Calculated properties

We ran r²SCAN with HSE06's shift on Te-Sb-Ge glass (33 at.% Sb and 17 at.% Ge, balance Te) (remark: a learned potential made the glass; this method failed a lab check: Tauc gap, between like materials) and found that its calculated Tauc gap is 0.578 eV.